Formula	Symmetry	Case	Functional	Remark	Mass-weighted lattice relaxation ΔQ between the +1 and 0 charge states [amu^½ Å]	Maximum atomic displacement between charge states +1 and 0 [Å]
monoclinic HfO2	P21/c	interstitial F, net spin 2 μB at charge +1 and 1 μB at charge 0, in a metastable form at charge 0	DFT (r2SCAN)	the same atoms are lower as another defect; one charge would lose its carrier to a band	3.14	0.32